compound; space group; system; theory; remark; result; measured
SrCrO₃; P4/mmm, #123; double counting: following, kelvin: 600; PBEsol+DMFT at 600 K; -; proportion of states on the magnetic ions at the poorer edge of the DMFT band gap, defined as 0 if the gap is absent or set by a broad band 0.0 %; -
CsYHgSe₃; Cmcm, #63; -; r2SCAN+rVV10; without LO-TO splitting; maximum zone-center phonon frequency (no LO-TO splitting) 207 1/cm; -
Bi₂InS₄I; C2/m, #12; -; r2SCAN+rVV10; -; total magnetic moment per atom 0.00 Bohr magnetons per atom; -
PdICl; P2₁/c, #14; -; r2SCAN+rVV10; -; total magnetic moment per atom 0.00 Bohr magnetons per atom; -
ErNiSi₂; Cmcm, #63; -; r2SCAN+rVV10, from the Fermi surface; -; average plasma frequency 4.77 eV; -
LaCuIn; P-62m; -; DFT (r2SCAN); -; cell volume per atom 23.5 Å^3/atom; -
BeAs; Cmcm; -; DFT (r2SCAN); -; "volumetric mass density 4.26 g/cm³; formation energy with respect to competing phases 3 meV per atom; E_coh 3.53 eV per atom"; -
Yb3AlC; Pm-3m; -; DFT-PBEsol; -; ΔE(f → empty bands) in the Hubbard-I limit 5.7 eV; -
Rb₂CuVS₄; Fddd, #70; -; hybrid DFT (HSE06); -; theoretical minimum direct energy gap 2.25 eV; -
Ca₇Tl₃N₂; Cmmm, #65; -; DFT (r2SCAN); -; phonon-limited resistivity at room temperature along the most conductive direction (r2SCAN) 20.87 μΩ-cm; -
ordered K₀.₅Na₀.₅Cl; P4/mmm, #123; -; r2SCAN+rVV10; -; "volumetric mass density 2.08 g/cm³; formation energy with respect to competing phases 54 meV per atom; E_coh 3.33 eV per atom"; K0.5Na0.5Cl (alloy, Fm-3m): density = 2.0368 g/cm³ (directly measured bulk density, includes Schottky defects)
CuPt-ordered GaAs₀.₅P₀.₅; -; start: r²SCAN; G0W0 from r2SCAN; -; "minimum direct G0W0 band gap (r2SCAN starting point) 2.04 eV; difference between the direct and fundamental band gaps (G0W0 from r2SCAN) 0.00 eV"; GaAs0.5P0.5 (alloy, F-43m): smallest direct gap = 2.04 eV (polycrystal, 1e+17 carriers per cm³, 300 K, electroreflectance)